First-principles data

formula & symmetry & system & functional & computed band gap E$_{g}$ [eV] \\
\hline
rhombohedral Hg$_{3}$Zn$_{4}$Te$_{7}$ & R3m & R3m atomic arrangement with 43% mixed pairs & DFT-HSE06 & 0.90 \\